{"formula": "orthorhombic Al3P2As", "sg": "No. 44", "case": "(100) facet, film thickness 5.8 Å", "xc": "HSE06@PBE", "ionization potential [eV]": 5.93}
{"formula": "monoclinic BiSbSeTe2", "sg": "No. 12", "case": "atomically thin sheet, 1-layer slab", "xc": "DFT-LDA", "calculated band gap Eg [eV]": 0.74}
{"formula": "Si", "case": "(111) facet, H-terminated 9.4 Å slab", "xc": "DFT-LDA", "ionization potential [eV]": 4.92}
{"formula": "tetragonal HfBiZn", "sg": "No. 123", "xc": "DFT (PBEsol)", "calculated band gap Eg [eV]": 0.00}
{"formula": "tetragonal CuAuSn", "sg": "No. 139", "xc": "PET-OMat-S (machine-learned potential)", "E_form [eV per atom]": -0.11}
{"formula": "Ge", "case": "neutral H at an interstitial site (H_i), 32 atoms per supercell", "xc": "RPBE", "remark": "doubtful", "net magnetic moment of the simulation cell (spin only) [Bohr magnetons]": 0.184, "highest spin magnetic moment among all atomic sites [Bohr magnetons]": 0.024}
{"formula": "tetragonal In3P2As", "sg": "No. 119", "case": "(100) facet, film thickness 6.4 Å", "xc": "PBE+D3(BJ)", "ionization potential [eV]": 5.07}
{"formula": "monoclinic TaVO5", "sg": "No. 11", "case": "atomically thin sheet, 1-layer slab", "xc": "DFT (PBEsol)", "ionization potential [eV]": 8.64}